r²SCAN ΔSCF on HSE06 geometries run on amorphous In3GaZn2O8 capped with amorphous HfO2, Zn atom (bonded to 3 O at 1.85 to 1.93 Å; 2.9 Å from the defect's centre; 1.5 Å into the amorphous In3GaZn2O8 from the interface) at an O vacancy with added H (charge +3; 0.3 Å into the amorphous HfO2 from the interface) in a stack (remark: atoms' shifts narrowly missed their lab check; one small model of the interface; includes a wider rearrangement of the stack; atoms move off their sites; the passivant doesn't stay bonded at the defect) finished: zinc 2p binding energy minus its average over the interior of the amorphous In3GaZn2O8 lacking the defect = 1.36 eV
LAK on r²SCAN geometries run on β-Ga2O3 (C2/m) with W on 4.17% of the Ga sites (1.6×10²¹ cm⁻³), periodic array of neutral dopants, site beside 6 O, at the undoped r2SCAN lattice, site symmetry m, no spin-orbit coupling (remark: the same calculation in HSE06 missed its lab check; dopant states pin the Fermi level, so the carrier count is an estimate) finished: absorption-edge blueshift of the pristine host in the rigid-band approximation (RBA) at equivalent electron doping = 0.241 eV, electron effective mass from the plasma frequency (undoped host, rigid bands, same n) = 0.303 m_0, unscreened plasma energy of the undoped host in the rigid-band approximation at the same electron concentration = 0.601 eV
ωB97M-V without VV10//ωB97X-D3(BJ) run on gaseous GeCl3(NH2), name: aminotrichlorogermane (remark: not checked against measurements) finished: mean static electronic polarisability = 11.8 Å³
PBEsol on HSE06 geometries run on α-quartz silicon dioxide [P3_221], carbon-copper pair (C_O–Cu_i), charge 0, spin 1/2, about C1 symmetry, nucleus: Cu with 1 C at 1.82 Å and 1 O at 1.94 Å, part of the defect, 1.82 Å from the atom with the most spin (remark: transition-metal guests' couplings missed their lab check; the orbital term is left out, and may be large) finished: axial hyperfine parameter b of copper-63 (A∥ = a_iso + 2b) = -66.8 MHz